{"formula": "WMo intermetallic", "sg": "Cmmm", "case": "(100) surface, slab thickness = 9.4 Å", "xc": "GGA-PBEsol", "density of states within about 0.2 eV of the Fermi energy [states/eV per atom]": 1.012}
{"formula": "CuAl2-type FeZr₂", "case": "(101) surface, slab thickness = 4.2 Å", "xc": "BLYP", "E_vac − EF [eV]": 2.6}
{"formula": "NaInF₄ (sodium indium fluoride)", "sg": "R3̄m", "case": "(112̄0) surface, slab thickness = 5.8 Å", "xc": "GGA-PBE", "average nearest-neighbor distance ⟨dNN⟩ [Å]": 2.119, "z_max − z_min of the slab's atomic positions [Å]": 5.483, "minimum nearest-neighbour distance [Å]": 2.032}
{"formula": "SeTe₂", "sg": "C2", "case": "Br-for-Se substitution (Br_Se), 1 in every 8 substituted", "xc": "GGA-PBEsol", "substitution energy [eV]": 0.0}
{"formula": "LiRuGa₂ intermetallic", "sg": "Fm3̄m", "case": "(110) surface, slab thickness = 6.4 Å", "xc": "r²SCAN", "computed energy gap [eV]": 0.0}
{"formula": "MoN", "sg": "P63/mmc", "case": "In substituting for Mo (site 2 of 2), 1 in 16", "xc": "GGA-PBE", "unit-cell parameter a [Å]": 2.869, "c-axis length [Å]": 11.57, "average bond length at the dopant site (6 nearest neighbors) [Å]": 2.367, "volume change per atom [%]": 2.005}
{"formula": "Pb₄SSe₂Te", "sg": "Cm", "case": "2D sheet, number of layers: 1", "xc": "LDA", "remark": "doubtful", "valence band maximum below the vacuum level [eV]": 4.7}
{"formula": "Au₃Mg₂ intermetallic", "sg": "P3̄m1", "case": "(0001) surface, slab thickness = 5.6 Å", "xc": "CHGNet 0.3.0 (machine-learned potential)", "surface energy γ [J/m^2]": 0.2}
{"formula": "L12 Ni₃Ti", "sg": "Pm3̄m", "case": "(111) surface, slab thickness = 6.2 Å", "xc": "GGA-PBEsol", "density of states within about 0.2 eV of the Fermi energy [states/eV per atom]": 0.948}
{"formula": "gallium antimonide", "case": "(101̄0)-cut slab, thickness ≈ 8 Å", "xc": "GGA-PBE", "computed minimum vertical band gap [eV]": 0.692}
{"formula": "arsenic(III) sulfide", "sg": "P2₁/c", "case": "2D sheet, number of layers: 1", "xc": "PBE+D3", "electron affinity χ [eV]": 3.5}
{"formula": "B2 iron monoaluminide", "case": "(110) surface, slab thickness = 10.2 Å", "xc": "LDA", "density of states within about 0.2 eV of the Fermi energy [states/eV per atom]": 1.054, "degree of spin polarisation around EF [%]": -55.48, "largest local magnetic moment (spin contribution) [μ_B]": 1.821}
{"formula": "sulfur", "sg": "P3₂21", "case": "substitutional As (As_S), 1 in every 27 substituted", "xc": "GGA-PBEsol", "remark": "doubtful: it includes the strain energy of another functional's geometry", "substitution energy [eV]": 0.7}
{"formula": "MgAg₂La intermetallic", "sg": "Fm3̄m", "xc": "r2SCAN+D4", "density of states within about 0.2 eV of the Fermi energy [states/eV per atom]": 0.870, "mean Fermi velocity ⟨vF⟩ [10⁵ m/s]": 4.279}
{"formula": "NbV₂As (niobium vanadium arsenide)", "sg": "Ama2", "xc": "r²SCAN", "heat of formation [eV atom⁻¹]": -0.4}
{"formula": "VWSi4", "sg": "Cmmm", "case": "(010) surface, 15.6 Å film", "xc": "LDA (VWN)", "density of states within about 0.2 eV of the Fermi energy [states/eV per atom]": 0.540}
{"formula": "In3GaAs4", "sg": "P-43m", "case": "neutral In vacancy, 32-atom cell", "xc": "PBE+D3", "remark": "doubtful: the moment doesn't fit the electron count, so bands are partly filled on this k-mesh", "computed gap between the highest occupied and lowest unoccupied levels [eV]": 0.000}
{"formula": "rock-salt rubidium hydride", "sg": "Fm3̄m", "case": "(110) surface, slab thickness = 10.5 Å", "xc": "PET-OMAD-S (machine-learned potential)", "surface energy γ [J/m^2]": 0.3}
{"formula": "CNTiZr", "sg": "R3m", "case": "Sn-for-Zr substitution (Sn_Zr), 1 in every 7 substituted", "xc": "WC", "density of states within about 0.4 eV of the Fermi energy [states/eV per atom]": 0.315}
{"formula": "In₂GaAlO₆ (indium gallium aluminum oxide)", "sg": "P6̄m2", "case": "neutral In vacancy (V_In), 30-atom cell, μi = μi(pure element)", "xc": "MACE-MPA-0 (machine-learned potential)", "defect formation enthalpy ΔHf [eV]": 7.7}
{"formula": "HfSnO₄ (hafnium tin oxide)", "sg": "P2₁/m", "case": "(010) surface, slab thickness = 5.2 Å", "xc": "GGA-PBEsol", "valence band maximum below the vacuum level [eV]": 6.2}
{"formula": "Pd", "sg": "Fm-3m", "case": "(001) surface, 17.4 Å film", "xc": "GGA-PBEsol", "density of states within about 0.2 eV of the Fermi energy [states/eV per atom]": 2.164}
{"formula": "GeO₄Si", "sg": "P2₁", "case": "(001) surface, slab thickness = 21.1 Å", "xc": "GGA-PBE", "remark": "doubtful: it includes the strain energy of another functional's geometry", "surface energy γ [J/m^2]": 1.5}
{"formula": "YScN₂ (yttrium scandium nitride)", "sg": "P4/mmm", "case": "(110) surface, slab thickness = 7.0 Å", "xc": "PET-MAD-S 1.6 (machine-learned potential)", "surface energy γ [J/m^2]": 1.1}